Calculated properties

compound  functional  remark  D_0 [eV]
dissociation of gaseous CoF(OH) into CoF and OH  r²SCAN-D4//ωB97X-D3(BJ)  not checked against measurements; a ground state's spin is unsure  4.31
gas-phase HfOI2 fragmenting into HfI2 and atomic oxygen  CCSD(T)//ωB97X-D3(BJ)  not checked against measurements  7.49
gas-phase dissociation La(OMe)2 → La(OMe) + OCH3  ωB97M-V//ωB97X-D3(BJ)  not checked against measurements  4.53
gas-phase dissociation Si(OH)2(OMe) → Si(OH)2 + OCH3  B2GP-PLYP-D3(BJ)//ωB97X-D3(BJ)  not checked against measurements  2.89
gas-phase dissociation SnMe3Br → SnMe3 + Br  r²SCAN-D4//ωB97X-D3(BJ)  not checked against measurements  3.69
gas-phase dissociation SiH2F(NsBu2) → SiHF(NsBu2) + H  r²SCAN-D4//ωB97X-D3(BJ)  not checked against measurements  3.81
the gas-phase dissociation CoOCl2 → CoOCl + Cl  PBE0-D3(BJ)//ωB97X-D3(BJ)  not checked against measurements; the double hybrid and the other functionals disagree  1.76
separation of gas-phase In(OH) into neutral In and OH fragments  ωB97M-V//ωB97X-D3(BJ)  not checked against measurements  3.99